Calculated properties

- P_C associated with H near the interface of SiO2 on 4H-SiC(11-20), 2.1 Å into the 4H-SiC from interface 1: TASK (remark: one site in one model; shallow levels aren't counted; includes a wider rearrangement of the stack) thermodynamically stable charge state with E_F at the 4H-SiC valence band maximum 2 e, equilibrium defect charge with E_F aligned to the bottom of the conduction band of 4H-SiC 0.00 e